Calculated properties

* AgPSe (Pnma), +1.6% biaxial strain in the (001) plane: DFT-r2SCAN V/N 23.0 Å³ per atom